[r²SCAN] bare rutile GeO2(110), recoil ejection of Ge from the surface, kick along the outward normal to the Ge atom, which has 5 Ge-O bonds to the surface and lies 1.48 Å below the highest atom, 1.07 nm² cell at 0 K (remark: on a coarse k-mesh that may miss the band edges): calculated initial band gap of the slab (before the kick) = 2.21 eV
[r²SCAN] (0001) AlN surface (P63mc), 19.9 Å wurtzite slab, stepped cleavage, 6.21 × 6.21 Å periodic cell, inter-vector angle 60° (remark: may depend on the slab's thickness; on a k-mesh that may miss the band edges): calculated slab band gap including surface states = 0.08 eV
[r2SCAN+rVV10] (10-10) S2Sn surface (P-3m1), 1T, slab thickness 15.9 Å, relaxed in 1×1, interplanar spacing at the cut 1.06 Å, S outermost on both surfaces (remark: on a k-mesh that may miss the band edges): calculated slab band gap including surface states = 1.76 eV
[r²SCAN] GaAs(100)-(2×2), ending in As-S pairs, recoil ejection of Ga from the surface, Ga launched straight out along the surface normal, 3×Ga-As + 1×Ga-S bonds, 1.50 Å under the highest atom, A = 1.28 nm², T = 0 K (remark: on a coarse k-mesh that may miss the band edges): calculated initial band gap of the slab (before the kick) = 1.44 eV